DFT results

cubic ordered Hf$_{0.5}$Ti$_{0.5}$Mn$_{2}$ (space group F-43m, no. 216)
functional: r²SCAN
remark: doubtful
magnetic moment: 0.75 μB/atom

cubic Mg$_{3}$FeO$_{4}$ (space group Pm-3m, no. 221)
functional: r²SCAN
remark: not the ground state
magnetic moment: 0.00 μB/atom

tetragonal FeAg$_{2}$Cu (space group P4/mmm, no. 123)
functional: r2SCAN+SOC
magnetic moment: 0.76 μB/atom

tetragonal Sc$_{5}$Co$_{4}$Ni (space group P4/mmm, no. 123), +2.4% uniaxial strain along [100], other dimensions held
functional: rMS-RPBEl
magnetic moment: 0.14 μB/atom

trigonal TiV$_{2}$S$_{4}$Se$_{2}$ (space group P-3m1, no. 164)
functional: vdW-DF-cx
magnetic moment: 0.19 μB/atom

CsCl-type NiMn, +4.5% uniaxial strain along [111]
functional: r2SCAN+rVV10
magnetic moment: 2.42 μB/atom

cubic ZrFe$_{4}$Au (space group F-43m, no. 216), -1.5% biaxial strain in the (001) plane, other dimensions held
functional: r2SCAN+rVV10
magnetic moment: 1.52 μB/atom

trigonal VSnS$_{2}$Se$_{2}$ (space group P-3m1, no. 164), +2% biaxial strain in the (0001) plane, other dimensions held
functional: HSEsol
magnetic moment: 0.17 μB/atom

trigonal Mn$_{2}$FeC$_{6}$As$_{6}$ (space group P-31m, no. 162)
functional: HSE
magnetic moment: 0.67 μB/atom

L12 Fe3Pt (space group Pm-3m)
functional: HSE
magnetic moment: 2.45 μB/atom
measured: saturation moment per atom 2.2 μB (Cu3Au (L1_2) type, ordered, extrapolated to 0 K, magnetization)

hexagonal YMnPb (space group P6$_{3}$/mmc, no. 194), on the lattice of ScMnPb
functional: r²SCAN
magnetic moment: 1.10 μB/atom

trigonal CsKBaMnBr$_{6}$ (space group P3m1, no. 156)
functional: HSE
magnetic moment: 0.50 μB/atom